At the optB88-vdW on rev-vdW-DF2 geometries level, an ordered monolayer of the carboxylic acid C13H26O2 (R-COOH → RCOO* + ½ H2, R = dodecyl) on pristine (111) facet of Cu (grafting density 5.21 molecules/nm², 2 per simulation cell) (remark: not checked against measurements) shows a monolayer formation energy per molecule from the uncoated substrate and the vapor (negative values favorable) of -2.08 eV.